We ran DD-PBE0 on defect chalcopyrite zinc aluminum telluride and found that its calculated largest gap near E_F is 2.382 eV and its calculated E_LUMO − E_HOMO is 2.382 eV.